{"formula": "single Bi adatom on clean ZrN(100)", "xc": "transition-state theory on RPBE with r2SCAN+rVV10's prefactor", "remark": "the same calculation in r2SCAN+rVV10 missed its lab check on barriers; the program warned about an electronic state", "rate per path of hopping in the easiest direction (25 °C) [s⁻¹]": 530, "rate per path of hopping in the easiest direction (100 °C) [s⁻¹]": 46000, "rate per path of hopping in the easiest direction (250 °C) [s⁻¹]": 7.6e+06, "rate per path of hopping in the easiest direction (400 °C) [s⁻¹]": 1.3e+08}